Calculated properties

When Li2SeBr6 [P-31m] is calculated with r2SCAN+rVV10, the nearest neighbours (Se–Br) is 2.59 Å and the nearest neighbours (Li–Br) is 2.69 Å.
We ran r²SCAN on Pt₂Zn₂Zr [#139] and found that its nearest neighbours (Zn–Zn) is 2.53 Å, its nearest neighbours (Pt–Zn) is 2.63 Å and its nearest neighbours (Zr–Pt) is 2.86 Å.
We ran r²SCAN on MnSn3S6 [P21/m] and found that its nearest neighbours (Mn–S) is 2.46 Å and its nearest neighbours (Sn–S) is 2.50 Å.
When Fe₂Ni₃ [#12] is calculated with r²SCAN, the nearest neighbours (Fe–Ni) is 2.45 Å.
We ran r2SCAN+rVV10 on Na₂NpTe₄Y [#10] and found that its nearest neighbours (Y–Te) is 3.09 Å, its nearest neighbours (Np–Te) is 3.15 Å and its nearest neighbours (Na–Te) is 3.20 Å.
We ran r²SCAN on Ca₂La₃Pt₂ [#12] and found that its nearest neighbours (La–Pt) is 2.95 Å and its nearest neighbours (Ca–Pt) is 3.08 Å.
We ran r²SCAN on CuFeIO₆ [#7] and found that its nearest neighbours (I–O) is 1.87 Å, its nearest neighbours (Cu–O) is 1.94 Å and its nearest neighbours (Fe–O) is 1.96 Å.
We ran r2SCAN+U on La₃O₁₂Ti₄ [#38] and found that its nearest neighbours (Ti–O) is 1.90 Å and its nearest neighbours (La–O) is 2.49 Å.
We ran r²SCAN on Al₄Ga₃Sr [#123] and found that its nearest neighbours (Ga–Ga) is 2.53 Å, its nearest neighbours (Ga–Al) is 2.62 Å and its nearest neighbours (Sr–Ga) is 3.42 Å.
We ran r²SCAN on NaYbAs2O7 [C2] and found that its nearest neighbours (As–O) is 1.66 Å, its nearest neighbours (Yb–O) is 2.18 Å and its nearest neighbours (Na–O) is 2.32 Å.
We ran r²SCAN on LaNiPtSb₂ [#129] and found that its nearest neighbours (Ni–Sb) is 2.49 Å, its nearest neighbours (Pt–Sb) is 2.70 Å and its nearest neighbours (La–Pt) is 3.38 Å.
We ran r²SCAN on Ir₇Y₂ [#166] and found that its nearest neighbours (Ir–Ir) is 2.61 Å and its nearest neighbours (Y–Ir) is 3.01 Å.
We ran r2SCAN+rVV10 on C₁₈H₁₂AuS₁₂ [#2] and found that its nearest neighbours (C–H) is 1.09 Å, its nearest neighbours (C–C) is 1.34 Å, its nearest neighbours (C–S) is 1.73 Å and its nearest neighbours (Au–S) is 2.36 Å.
When La₂Nb₃Si₄ [#14] is calculated with r²SCAN, the nearest neighbours (Si–Si) is 2.56 Å, the nearest neighbours (Nb–Si) is 2.60 Å and the nearest neighbours (La–Si) is 2.94 Å.
When C10H12N8O4 [C2/c] is calculated with r2SCAN+rVV10, the nearest neighbours (H–N) is 1.01 Å, the nearest neighbours (C–N) is 1.16 Å, the nearest neighbours (C–O) is 1.24 Å and the nearest neighbours (C–C) is 1.41 Å.
When MoNb₁₄Ru [#65] is calculated with r²SCAN, the nearest neighbours (Nb–Mo) is 2.75 Å, the nearest neighbours (Nb–Ru) is 2.75 Å and the nearest neighbours (Nb–Nb) is 2.83 Å.
When VNi5Pt2 [Pbam] is calculated with r²SCAN, the nearest neighbours (V–Ni) is 2.53 Å, the nearest neighbours (Ni–Ni) is 2.54 Å and the nearest neighbours (Ni–Pt) is 2.56 Å.
When Co₃Ga₉Tm₂ [#63] is calculated with r²SCAN, the nearest neighbours (Co–Ga) is 2.46 Å and the nearest neighbours (Tm–Ga) is 2.93 Å.
We ran r2SCAN+rVV10 on BaIn2As2 [P21/m] and found that its nearest neighbours (In–As) is 2.67 Å and its nearest neighbours (Ba–As) is 3.21 Å.
When AsLa₃Te₂ [#164] is calculated with r2SCAN+rVV10, the nearest neighbours (La–As) is 3.06 Å and the nearest neighbours (La–Te) is 3.22 Å.
We ran r²SCAN on MnSc₂Zn₁₆ [#160] and found that its nearest neighbours (Zn–Zn) is 2.49 Å, its nearest neighbours (Mn–Zn) is 2.62 Å and its nearest neighbours (Sc–Zn) is 2.94 Å.
When AlB₈NbTi₂ [#191] is calculated with r²SCAN, the nearest neighbours (B–B) is 1.75 Å, the nearest neighbours (Ti–B) is 2.34 Å, the nearest neighbours (Al–B) is 2.38 Å and the nearest neighbours (Nb–B) is 2.44 Å.
We ran r²SCAN on CrS₁₂Ti₆ [#12] and found that its nearest neighbours (Ti–S) is 2.38 Å and its nearest neighbours (Cr–S) is 2.45 Å.
When Au₃Hf₂Pt [#99] is calculated with r²SCAN, the nearest neighbours (Hf–Au) is 2.82 Å, the nearest neighbours (Hf–Pt) is 2.82 Å, the nearest neighbours (Pt–Au) is 2.85 Å and the nearest neighbours (Au–Au) is 2.88 Å.
When AuPd₂RhSc₄ [#166] is calculated with r²SCAN, the nearest neighbours (Sc–Pd) is 2.76 Å, the nearest neighbours (Sc–Rh) is 2.78 Å and the nearest neighbours (Sc–Au) is 2.88 Å.
When Ba₄InPd₄ [#86] is calculated with r²SCAN, the nearest neighbours (Pd–In) is 2.68 Å and the nearest neighbours (Ba–Pd) is 3.13 Å.
We ran r2SCAN+rVV10 on Ag4Cl6F [C2] and found that its nearest neighbours (Ag–F) is 2.11 Å and its nearest neighbours (Ag–Cl) is 2.36 Å.
We ran r²SCAN on TiPd4Zn5 [P4/mmm] and found that its nearest neighbours (Pd–Zn) is 2.61 Å and its nearest neighbours (Ti–Zn) is 2.75 Å.
When NbTi₅Zn₆ [#71] is calculated with r²SCAN, the nearest neighbours (Ti–Zn) is 2.77 Å and the nearest neighbours (Nb–Zn) is 2.79 Å.
When AgSbSe₃Sr [#11] is calculated with r2SCAN+rVV10, the nearest neighbours (Ag–Se) is 2.72 Å, the nearest neighbours (Sb–Se) is 2.76 Å and the nearest neighbours (Sr–Se) is 3.13 Å.
We ran r²SCAN on CrCuRhSe₄ [#74] and found that its nearest neighbours (Cu–Se) is 2.37 Å, its nearest neighbours (Rh–Se) is 2.50 Å and its nearest neighbours (Cr–Se) is 2.51 Å.
We ran r²SCAN on CaO₃Se [#4] and found that its nearest neighbours (Se–O) is 1.68 Å and its nearest neighbours (Ca–O) is 2.24 Å.